DFT results

Task: estimate the vdW-DF3-opt2 result for BaCaGe₄O₁₀ [P1, No. 1] (remark: doubtful: it includes the strain energy of another functional's geometry).
Answer: alloy formation enthalpy from the P-1 parent compounds CaGe₂O₅ and BaGe₂O₅ 12.54 meV/atom